First-principles data

| Compound | Space group | System | Method | Remark | Distance from the Na atom to its nearest neighbour, S (charge -4) [Å] | Displacement of the Na atom from the lattice site (charge -4) [Å] |
|---|---|---|---|---|---|---|
| 2H-WS2 | P63/mmc | Na on W's site | DFT-HSE06 | this charge state isn't settled | 2.53 | 0.01 |